| Compound | Space group | System | Method | Remark | Result |
|---|---|---|---|---|---|
| RbLiGe2S5 | P222_1, #17 | - | r2SCAN+rVV10 | - | cell volume per atom 23.1 Å^3/atom |
| Cs3AgCd2Sn2 | C2/m | no spin | r2SCAN | - | E_f -0.25 eV atom⁻¹ |
| Ca2LaP2 | I4mm | - | r2SCAN | - | E_f -1.27 eV atom⁻¹ |
| MgCoGe | P4/nmm | - | r2SCAN | the magnetic order is undecided | largest local moment 0.36 μ_B; μ_0M_s 0.00 T; spin polarization ratio at the Fermi energy (absolute value) 0.0 %; energy advantage of parallel spin alignment over the best alternative arrangement -1 meV per magnetic atom |
| Mo3O8Cl2 | P1, #1 | - | a learned potential, harmonic, on a structure that the potential relaxed and DFT didn't | - | minimum optical mode frequency at Γ from a machine-learning force field (MLFF, imaginary modes negative) 34 cm^-1; highest zone-centre mode wavenumber from an ML force field neglecting LO/TO splitting 1026 cm^-1; lowest cell-doubling zone-boundary phonon frequency (MLIP, imaginary modes shown as negative) -88 cm^-1; MLIP minimum phonon frequency ω_min (negative if imaginary, otherwise 0) -88 cm^-1; maximum phonon frequency (machine-learning potential) 1036 cm^-1 |
| TmCoIrB2 | Fdd2, #43 | - | PBE | 4f moments left out | magnetic moment 0.00 μB/atom |
| NaTl3V2O6F2 | P-3m1, #164 | - | r2SCAN+rVV10 | - | shear modulus μ 16 GPa; E 43 GPa |
| CoScTe | F-43m, #216 | - | r2SCAN+rVV10 | - | density ρ 7.13 g/cm³; E_coh 4.70 eV atom⁻¹ |
| MnTcBr4Cl2 | C2, #5 | - | r2SCAN+U | - | cell volume per atom 28.8 Å^3/atom |
| Be2MnO4 | C2/m | - | r2SCAN+U | - | calculated band gap 2.52 eV |
| MnRhSi | P-62m, #189 | - | PBE | - | E_f -0.54 eV atom⁻¹ |
| Au6SeS2 | P4_2/nnm, #134 | - | r2SCAN+D4 | - | magnetic moment 0.00 μB/atom |
| Pd2PtAg | R-3m, #166 | - | r2SCAN | - | density ρ 13.83 g/cm³; density of states at the Fermi energy 1.327 per eV per atom |
| batisite (Na2BaTi2Si4O14) | Ima2, #46 | - | HSE06 | - | calculated minimum direct band gap 5.35 eV |
| Rb3Cu3Sb2 | R-3m, #166 | no spin | r2SCAN+rVV10 | - | calculated minimum direct band gap 1.46 eV |
| Sr2FeTiO6 | P4/mmm, #123 | - | r2SCAN+U | - | magnetic moment 0.00 μB/atom |